First-principles data

| Compound | Symmetry | Functional | K_0 [GPa] |
|---|---|---|---|
| Ta₂PdSi₂ | Immm | PET-OMat-S (machine-learned potential) | 193 |
| RhCu₃ | P6̄m2 | MACE-MPA-0 (machine-learned potential) | 149 |